First-principles data

We ran LDA on ZrO2 (Pca2₁) (biaxial strain +1% in the (111) film plane, domain-wall-free switching through Pbcm with oxygen anions penetrating the cation planes) (remark: the same calculation in r2SCAN+rVV10 missed its lab check; real films switch at far lower fields) and found that its homogeneous-switching coercive field from the path's steepest slope, forward is 15.2 MV/cm and its intrinsic coercive field from the maximum slope of the switching path, backward is 15.3 MV/cm.
When wurtzite Al0.67Sc0.33N with Mg on 2.08% of the cation sites and O on 2.08% of the anion sites (zero external stress, single Al31Sc16MgN47O SQS cell, concerted ferroelectric switching via layered hexagonal geometry) is calculated with r2SCAN (remark: the same calculation in r2SCAN+rVV10 missed its lab check; real films switch at far lower fields), the homogeneous-switching coercive field from the path's steepest slope, forward is 12.9 MV/cm and the intrinsic coercive field from the maximum slope of the switching path, backward is 12.7 MV/cm.